Computed values

Task: estimate the dielectric-dependent range-separated hybrid r²SCAN result for Se on Ga's site in free-standing monolayer GaSe (remark: such values missed their lab check).
Answer: charge-state transition level (-1/-2) referenced to the VBM 3.26 eV, charge-state transition level (-1/-2) under the CBM 0.48 eV and ε(-1/-2) − E_vac -3.54 eV

Q: What does transition-state theory on r²SCAN+rVV10 give for the reaction HfCl4 → HfCl3* + Cl* at a full inhibitor layer of acetic acid (bound by AcOH → C2H3O2* + ½ H2; 7.2 per nm²) on bare Pt(111) (1.67 nm² cell, gas at 10 Pa) (remark: not checked against measurements; a higher saddle may lie on the way; from a constrained structure, not a true saddle; includes a rearrangement of the surface; the inhibitors move aside, over an unknown barrier; the top may be a constrained point on the way into the layer; with estimated vibrations)?
A: The log10 of the forward prefactor in s⁻¹ at 250 °C, with the adsorbed state as the initial state is 12.1 and the log k (base 10, k in s⁻¹) for the surface reaction from the adsorbed state at 250 °C is 8.0.

Task: estimate the HSE06 on r²SCAN geometries result for a Ga atom (bonded to 4 O; to 5 O without the defect; 2.18 Å from the defect) at an O vacancy (charge 0; the missing O was bonded to 3 Ga; nearest metals Ga at 1.5 Å, Ga at 1.6 Å, Ga at 2.2 Å, Ga at 3.4 Å and Ga at 3.7 Å) in amorphous GaZnO_x (Ga/Zn = 5/1) (remark: such values missed their lab check; a learned potential made the glass).
Answer: ⁷¹Ga C_Q 23.1 MHz

Task: estimate the r²SCAN+rVV10 result for isolated Nb atom on defective free-standing ML 1H-WSe2 (one V_Se, upper Se sublayer) (adatom arriving from the upper side, at its relaxed position) (remark: this method missed its lab check).
Answer: height relative to the layer mid-plane (negative below) 1.98 Å

Task: estimate the rev-vdW-DF2//r²SCAN+rVV10 result for the reaction Mo(NtBu)2(NMe2)2 → Mo(NtBu)2(NMe2)* + NMe2* (Mo(NtBu)2(NMe2)2 = bis(tert-butylimido)bis(dimethylamido)molybdenum) at a full inhibitor layer of (dimethylamino)trimethylsilane (bound by SiMe3(NMe2) → SiC5H14N* + ½ H2; 2.0 per nm²) on clean Mo(110) (simulation cell cross-section 1.54 nm²) (remark: not checked against measurements; a product has no bond to the surface, and might desorb; the inhibitors move aside, over an unknown barrier).
Answer: ΔE, separated reactants → adsorbed products 0.20 eV

Task: estimate the optB88-vdW//r²SCAN+rVV10 result for the reaction [C6H13S]* + HfCl4 → Cl* + [C6H13S]HfCl3 at a full inhibitor layer of hexanethiol (bound by HexSH → C6H13S* + ½ H2; 5.7 per nm²) on clean Ru(0001) (simulation cell cross-section 1.57 nm²) (remark: not checked against measurements; from a constrained structure, not a true saddle; the top may be a constrained point on the way into the layer).
Answer: apparent activation energy relative to the separated reactants 2.48 eV

Q: What does r²SCAN+rVV10 give for layered hexagonal (held flat) AlN with Gd on 33.3% of the cation sites (clamped to the wurtzite phase's (0001) plane at +1% biaxial strain, one quasi-random Al32Gd16N48 cell) (remark: not checked against measurements)?
A: The a-axis lattice constant is 3.383 Å and the lattice parameter c is 4.981 Å.

Q: What does HSE06 give for a ruthenium-on-hafnium substitution (Ru_{Hf}) in m-HfO2 (charge -3, spin 1/2, about C1 symmetry, nucleus: O with 3 Hf at 2.04 to 2.13 Å, 3.14 Å from the atom with the most spin) (remark: this charge is never the stable one; the sign means little, as η is near 1)?
A: The eQV_zz/h at the ¹⁷O nucleus is 0.72 MHz and the quadrupole asymmetry parameter is 0.99.

Q: What does LAK on r²SCAN geometries give for an O atom (bonded to 2 In, 1 Ga and 1 Zn; 3.38 Å from the defect) at interstitial H (charge -1; as a hydroxyl; nearest metals Zn at 2.4 Å, Zn at 2.5 Å, Zn at 2.6 Å, In at 3.3 Å and Ga at 3.4 Å) in amorphous InGaZnO4 of low density (5.53 g/cm³) (remark: such values missed their lab check; a learned potential made the glass; it may ionize in a larger cell; metals trap two of the electrons, and in HSE06 such forms are almost never as stable as charge +1; includes a lasting rearrangement of the glass)?
A: The ¹⁷O QCC (C_Q) is 2.30 MHz.

Task: estimate the ωB97M-V/SMD//B3LYP-D4 result for the aqueous cleavage of the Si-O bond of Si(OH)2-O in the ring Si(OH)2O(Si(OH)2O) (a cluster model of strained SiO2) by H3PO4 (explicit solvation by 3 further H2O, 1 mol dm⁻³ etchant, by an associative mechanism) (remark: this method missed its lab check; the change with temperature is unreliable).
Answer: Gibbs energy of activation at 80 °C taken as the largest increase from the reactants or any preceding minimum 32.8 kJ mol⁻¹, lg(k/s⁻¹) per bond from Eyring theory at 80 °C and c(etchant) = 1 mol/L 8.0, Gibbs energy of activation at 160 °C taken as the largest increase from the reactants or any preceding minimum 51.9 kJ mol⁻¹ and lg(k/s⁻¹) per bond from Eyring theory at 160 °C and c(etchant) = 1 mol/L 6.7

Q: What does PBEsol on r²SCAN+rVV10 geometries give for a rutile cell of 8 TiO2 formula units with 1 Ti replaced with La and 1 Li inserted interstitially (minimum-energy configuration among those examined, no residual stress, sp. gr. P1, rutile parent-cell axes (a ≤ b)) (remark: this method missed its lab check; the rutile cell is partly reconstructed)?
A: The optical dielectric constant along the a axis is 5.27, the relative permittivity at optical frequencies for E ∥ b is 5.39 and the optical dielectric constant along the c axis is 6.44.

Q: What does r²SCAN+rVV10 give for antipolar o-HfO2 (Pbca) with 3.12% Ca cation substitution compensated by 1.56% vacancies on the O sublattice (epitaxial constraint: polar phase (001), biaxial strain +2%, orientation of lowest energy for this phase, 1 SQS, Hf31CaO63)?
A: The average Bader charge per Ca atom is 1.59 e, the average Bader charge per Hf atom is 2.73 e and the average Bader charge per O atom is -1.37 e.

Task: estimate the B3LYP-D4/C-PCM result for the third intermediate in the aqueous cleavage of the Si-N bond of Si(NH2)F2-NHSiH3 (a cluster model of silicon nitride) by F⁻ (3 further explicit waters, etchant at 1 mol/L, associative path; at this point: adduct).
Answer: r(Si–N_leaving) 1.722 Å, silicon–oxygen distance in the new bond 1.655 Å and angle between the newly formed bond and the leaving-group bond 124 °

Q: What does TASK on r²SCAN geometries give for InAs (F-43m) at 6.25% Sc occupancy of the In site (1.1×10²¹ Sc atoms per cm³) (without spin-orbit coupling, r2SCAN+rVV10 cell size and shape kept as before doping, periodically spaced neutral dopants) (remark: not checked against measurements)?
A: The doping-induced valence band edge shift (aligned at the host cores) is -0.146 eV, the VBM spectral weight is 90 %, the Sc character of the VBM is 5.2 %, the host-core-aligned shift of the conduction band minimum (CBM) with doping is 0.236 eV, the retained spectral weight at the conduction band minimum (CBM) is 91 % and the Sc contribution to the conduction band minimum is 1.0 %.

Q: What does transition-state theory on r²SCAN+rVV10 give for one Xe atom in SiOCN glass (H atomic fraction 11%, model stoichiometry Si40O40N18C10H14) (remark: not checked against measurements; the glass is a bond-switching model; uncertain by an order of magnitude or more; a real film may be far more permeable)?
A: The 5-cell median of log₁₀ permeability at 200 °C in the dilute limit, with permeability in mol·m/(m²·s·Pa) is -40.3 and the 5-cell median of log₁₀ permeability at 400 °C in the dilute limit, with permeability in mol·m/(m²·s·Pa) is -32.7.

Q: What does DD-RSH-CAM give for an antimony-on-sulfur substitution (Sb_{S}) in hexagonal CdS (remark: this method missed its lab check)?
A: The charge-state transition level (+3/+1) referenced to the VBM is 0.99 eV, the charge-state transition level (+3/+1) under the CBM is 1.82 eV, the charge-state transition level (+1/0) referenced to the VBM is 0.99 eV, the donor ionization energy (+1/0) is 1.82 eV, the acceptor ionization energy (0/-1) is 1.66 eV and the charge-state transition level (0/-1) under the CBM is 1.15 eV.

Task: estimate the r²SCAN+rVV10 result for polar orthorhombic (Pca21) HfO2 with Al on 12.5% of the cation sites and compensating vacancies on 3.12% of the O sites ((001)-oriented film at 0% biaxial strain, single Hf28Al4O62 special quasirandom structure) (remark: a more distorted form of the stress-free polar phase is lower).
Answer: average Bader charge per Al atom 2.59 e, average Bader charge per Hf atom 2.72 e and average Bader charge per O atom -1.40 e

Task: estimate the PBE0-D3(BJ) result for gaseous Ti(nPr)(OMe)3.
Answer: dipole moment 1.79 D, ε_HOMO -6.71 eV, calculated E_gap (HOMO-LUMO) 6.23 eV, vibrational zero-point energy 570.6 kJ mol⁻¹, molar entropy under standard conditions of pressure, 298 K 557 J/(mol K) and harmonic wavenumber of the strongest infrared band 1205 cm⁻¹

Q: What does a collision-limit estimate on PBE0-D3(BJ) give for the gas-phase reaction SiMe3(GeH3) → SiMe3 + GeH3 (remark: not checked against measurements)?
A: The log10 of the upper-bound first-order rate constant (s⁻¹) in the high-pressure limit at 200 °C is -15.4, the log10 of the upper-bound first-order rate constant (s⁻¹) in the high-pressure limit at 300 °C is -9.6 and the log10 of the upper-bound first-order rate constant (s⁻¹) in the high-pressure limit at 400 °C is -5.5.

Task: estimate the r²SCAN+rVV10 result for the band of the Si-O stretch of OH bonded to Si (mixed with the bend of OH bonded to Si; motion of the slab's own bonds; the lower in wavenumber of 2 such; 7 modes per cell) on (101) surface of α-cristobalite SiO2 with 4.9 Q³ silanols/nm² (supercell cross-section 1.6 nm²) (remark: not checked against measurements).
Answer: integrated IR absorption intensity per cell, polarised along the surface normal 21 km/mol

Task: estimate the r²SCAN with semicore states result for a Zn atom (bonded to 4 O at 1.96 to 2.00 Å) in amorphous InZnO_x (In/Zn = 1/3) (non-defective cell, melt-quench realization 4) (remark: such values missed their lab check; a learned potential made the glass).
Answer: QCC C_Q for Zn-67 -12.7 MHz

Q: What does r2SCAN give for the fcc Rh(111) / 11 atomic planes of N-terminated rock-salt TiN(111) / fcc Rh(111) junction (listed from the bottom up, matched at 9:7:9 surface cells, strained by up to 1.2%, each crystal's close-packed rows turned from the last one's by 19° then 19°, the two leads twinned) (remark: an idealized interface)?
A: The interlayer distance from the TiN to the overlying Rh is 1.88 Å, the smallest nitrogen-rhodium distance between the TiN and the upper Rh is 1.99 Å and the smallest titanium-rhodium distance between the TiN and the upper Rh is 2.92 Å.

Q: What does r²SCAN-D4//ωB97X-D3(BJ) give for the gas-phase dissociative electron attachment e⁻ + Htriaz → (CH3)2CHNNNH + iPr⁻ (parent molecule: 1,3-diisopropyltriazene) (remark: not checked against measurements)?
A: The thermodynamic threshold energy at 0 K is 3.18 eV.

Task: estimate the r²SCAN+rVV10 result for the reaction SiH4(g) → SiH3* + H* (dissociative adsorption) at the two atoms of one dimer (bare Si and bare Si) on clean Si0.75Ge0.25(001)-(2×1) surface of a layer commensurate with the silicon lattice (−1.0% in-plane strain) (periodic surface cell, 2.36 nm²) (remark: this method missed its lab check on barriers; one random arrangement of the alloy).
Answer: ΔE‡ (from the adsorbed state) 0.34 eV, TS energy vs. separated reactants -0.12 eV and backward reaction barrier 2.09 eV